Computed values

We ran DFT (r2SCAN) on an O atom (bonded to 1 In, 1 Ga and 1 Zn; 2.41 Å from the defect) at an O vacancy holding one H (charge -1; as H on metal; the missing O was bonded to 1 In and 2 Zn; nearest metals In at 1.7 Å, Zn at 1.8 Å, Zn at 1.9 Å, Zn at 2.5 Å and Zn at 3.2 Å) in amorphous InGaZnO4 of low density (5.24 g/cm³) (remark: not checked against measurements; a learned potential made the glass; metals trap two of the electrons, and in HSE06 such forms are almost never as stable as charge +1; without the cell's charged background, about 0.2 eV higher per unit of positive charge; with the core hole its sign may differ) and found that its initial-state O 1s binding-energy shift (relative to its element's mean in the defect-free film) is -0.28 eV and its initial-state O 1s binding-energy shift (relative to the same atom without the defect) is -0.12 eV.